First-principles data

compound  symmetry  method  result
double perovskite Nd₂NiMnO₆  -  r2SCAN+U  rms vibrational amplitude of Nd in the a direction at 298 K 0.068 Å; root-mean-square displacement of neodymium atoms along b at 298 K 0.069 Å; rms displacement of Nd along c at 298 K 0.065 Å; rms vibrational amplitude of Ni in the a direction at 298 K 0.060 Å; root-mean-square displacement of nickel atoms along b at 298 K 0.061 Å; rms displacement of Ni along c at 298 K 0.059 Å
LiMgAlF6  P321  DFT-r2SCAN  rms displacement of Li along c at 298 K 0.118 Å; root-mean-square displacement of lithium perpendicular to the c axis at 298 K 0.111 Å; rms displacement of Mg along c at 298 K 0.077 Å; root-mean-square displacement of magnesium perpendicular to the c axis at 298 K 0.078 Å; rms displacement of Al along c at 298 K 0.075 Å; root-mean-square displacement of aluminum perpendicular to the c axis at 298 K 0.070 Å
saltonseaite (K₃NaMnCl₆)  -  r2SCAN+U+rVV10  rms displacement of K along c at 298 K 0.152 Å; root-mean-square displacement of potassium perpendicular to the c axis at 298 K 0.145 Å; rms displacement of Na along c at 298 K 0.122 Å; root-mean-square displacement of sodium perpendicular to the c axis at 298 K 0.168 Å; rms displacement of Mn along c at 298 K 0.111 Å; root-mean-square displacement of manganese perpendicular to the c axis at 298 K 0.121 Å
tetragonal CsAl(NH₂)₄  P4/n  r2SCAN+rVV10  rms displacement of H along c at 298 K 0.195 Å; root-mean-square displacement of hydrogen perpendicular to the c axis at 298 K 0.210 Å
tetragonal Y₂MgCu₂  P4/mbm  DFT-r2SCAN  rms displacement of Y along c at 298 K 0.107 Å; root-mean-square displacement of yttrium perpendicular to the c axis at 298 K 0.111 Å; rms displacement of Mg along c at 298 K 0.133 Å; root-mean-square displacement of magnesium perpendicular to the c axis at 298 K 0.113 Å; rms displacement of Cu along c at 298 K 0.125 Å; root-mean-square displacement of copper perpendicular to the c axis at 298 K 0.112 Å
tetragonal SrMg₁₄NiO₁₆  P4/mmm  r2SCAN+U  rms displacement of Sr along c at 298 K 0.049 Å; root-mean-square displacement of strontium perpendicular to the c axis at 298 K 0.077 Å; rms displacement of Mg along c at 298 K 0.072 Å; root-mean-square displacement of magnesium perpendicular to the c axis at 298 K 0.069 Å; rms displacement of Ni along c at 298 K 0.066 Å; root-mean-square displacement of nickel perpendicular to the c axis at 298 K 0.059 Å
monoclinic K₂Ca₃Si₃O₁₀  C2/c  DFT-r2SCAN  rms vibrational amplitude of K in the a direction at 298 K 0.101 Å; root-mean-square displacement of potassium atoms along b at 298 K 0.110 Å; rms displacement of K along c at 298 K 0.101 Å; rms vibrational amplitude of Ca in the a direction at 298 K 0.084 Å; root-mean-square displacement of calcium atoms along b at 298 K 0.081 Å; rms displacement of Ca along c at 298 K 0.097 Å
orthorhombic Cs₂Mn₃Te₄  Ibam  r2SCAN+rVV10  rms vibrational amplitude of Te in the a direction at 298 K 0.129 Å; root-mean-square displacement of tellurium atoms along b at 298 K 0.128 Å; rms displacement of Te along c at 298 K 0.131 Å
orthorhombic TaNiP  Pnma  DFT-r2SCAN  rms vibrational amplitude of Ta in the a direction at 298 K 0.055 Å; root-mean-square displacement of tantalum atoms along b at 298 K 0.059 Å; rms displacement of Ta along c at 298 K 0.055 Å; rms vibrational amplitude of Ni in the a direction at 298 K 0.070 Å; root-mean-square displacement of nickel atoms along b at 298 K 0.069 Å; rms displacement of Ni along c at 298 K 0.071 Å
ZnVO3  Cmcm  r2SCAN+U  rms vibrational amplitude of Zn in the a direction at 298 K 0.085 Å; root-mean-square displacement of zinc atoms along b at 298 K 0.083 Å; rms displacement of Zn along c at 298 K 0.089 Å; rms vibrational amplitude of V in the a direction at 298 K 0.078 Å; root-mean-square displacement of vanadium atoms along b at 298 K 0.075 Å; rms displacement of V along c at 298 K 0.076 Å
MnFeSiO4  Pnma  r2SCAN+U  rms vibrational amplitude of Si in the a direction at 298 K 0.070 Å; root-mean-square displacement of silicon atoms along b at 298 K 0.070 Å; rms displacement of Si along c at 298 K 0.059 Å; rms vibrational amplitude of O in the a direction at 298 K 0.087 Å; root-mean-square displacement of oxygen atoms along b at 298 K 0.086 Å; rms displacement of O along c at 298 K 0.076 Å
orthorhombic CaBi₂S₄  Pnma  r2SCAN+rVV10  rms vibrational amplitude of Ca in the a direction at 298 K 0.114 Å; root-mean-square displacement of calcium atoms along b at 298 K 0.097 Å; rms displacement of Ca along c at 298 K 0.133 Å; rms vibrational amplitude of Bi in the a direction at 298 K 0.115 Å; root-mean-square displacement of bismuth atoms along b at 298 K 0.100 Å; rms displacement of Bi along c at 298 K 0.122 Å